DFT results

DFT-PBEsol predicts that Pb3ZrHf2O9 [Pmm2] (on the lattice of Pb3ZrTi2O9) has a lowest optical phonon frequency at Γ (imaginary shown as negative) of 32.13 1/cm, a ⟨ε∞⟩ of 6.280 and an isotropically averaged refractive index n(λ → ∞) of 2.506. PBE+D3 predicts that Sb₂STe₂ [R3m] (at 1.5 GPa) has a lowest optical phonon frequency at Γ (imaginary shown as negative) of 55.34 1/cm. MACE-MPA-0 (machine-learned potential) gives a 2D sheet of MoS₂ (εxx = +1%, other strain components zero, x ∥ shortest lattice vector) a lowest optical phonon frequency at Γ (imaginary shown as negative) of 250.7 1/cm. PET-OMat-S (machine-learned potential) predicts that rutile GeO₂ ([110], [001] shear strain component = +1.12%) has a lowest optical phonon frequency at Γ (imaginary shown as negative) of 103.7 1/cm. MACE-MPA-0+D3(BJ) (machine-learned potential) predicts that InNbC₂ [P6₃mc] has a lowest optical phonon frequency at Γ (imaginary shown as negative) of 41.77 1/cm. DFT-PBE predicts that VW [Cmmm] has a lowest optical phonon frequency at Γ (imaginary shown as negative) of 208.2 1/cm. PET-MAD-S 1.6+D3(BJ) (machine-learned potential) predicts that InGaSb₂ [P3m1] has a lowest optical phonon frequency at Γ (imaginary shown as negative) of 39.81 1/cm. PET-MAD-S 1.6 (machine-learned potential) gives GaSc₅N₆ [P-6m2] a lowest optical phonon frequency at Γ (imaginary shown as negative) of 129.0 1/cm. SevenNet-l3i5 (machine-learned potential) predicts that LaAsO₄ [Cmc2₁] has a lowest optical phonon frequency at Γ (imaginary shown as negative) of -147.4 1/cm. r2SCAN+rVV10 gives AlB2N3 [Fmm2] a lowest optical phonon frequency at Γ (imaginary shown as negative) of 54.43 1/cm. GFN1-xTB (tight binding) predicts that Ga₅AlN₆ [Cm] has a lowest optical phonon frequency at Γ (imaginary shown as negative) of 96.74 1/cm. MACE-MPA-0 (machine-learned potential) predicts that Pb₃HgSe₄ [R-3m] has a lowest optical phonon frequency at Γ (imaginary shown as negative) of 24.64 1/cm. DFT-PBE gives SnSiGe₂ [P3m1] (uniaxial strain ε = +2.4% along [11-20]) a lowest optical phonon frequency at Γ (imaginary shown as negative) of 40.63 1/cm. MACE-MPA-0+D3(BJ) (machine-learned potential) gives BaPbSn₂O₆ [Cm] a lowest optical phonon frequency at Γ (imaginary shown as negative) of -39.67 1/cm. DFT-r2SCAN gives SiGe [P-3m1] (+2.4% equibiaxial strain in (11-20)) a lowest optical phonon frequency at Γ (imaginary shown as negative) of 88.82 1/cm. GFN1-xTB (tight binding) predicts that InGa5P6 [R3] has a lowest optical phonon frequency at Γ (imaginary shown as negative) of 65.53 1/cm. PET-OMat-S (machine-learned potential) predicts that Fe5W3 [Im-3m] has a lowest optical phonon frequency at Γ (imaginary shown as negative) of 78.74 1/cm. PET-OMat-S (machine-learned potential) gives Cd₄SSeTe₂ [Pm] (-3% equibiaxial strain in (001)) a lowest optical phonon frequency at Γ (imaginary shown as negative) of 21.13 1/cm. PET-OMat-S (machine-learned potential) gives RuNi [P4/mmm] (uniaxial strain ε = +3% along [100]) a lowest optical phonon frequency at Γ (imaginary shown as negative) of 178.8 1/cm. DFT-r2SCAN gives ZrTiCo₂P₂ [P-4m2] a lowest optical phonon frequency at Γ (imaginary shown as negative) of 165.3 1/cm, a ⟨ε∞⟩ of 16.90 and an isotropically averaged refractive index n(λ → ∞) of 4.111. DFT-PBE gives HfZrN₂ [P4/mmm] a lowest optical phonon frequency at Γ (imaginary shown as negative) of 171.5 1/cm. PET-OMAD-S (machine-learned potential) predicts that Pb₆SSe₃Te₂ [Pm] has a lowest optical phonon frequency at Γ (imaginary shown as negative) of 25.15 1/cm. SevenNet-l3i5 (machine-learned potential) gives TiVN₂ [Pmm2] a lowest optical phonon frequency at Γ (imaginary shown as negative) of 169.5 1/cm. DFT-PBEsol gives NaAgCl₂ [P4/mmm] (+0.8% equibiaxial strain in (110)) a lowest optical phonon frequency at Γ (imaginary shown as negative) of 49.97 1/cm, a ⟨ε∞⟩ of 3.978 and an isotropically averaged refractive index n(λ → ∞) of 1.995.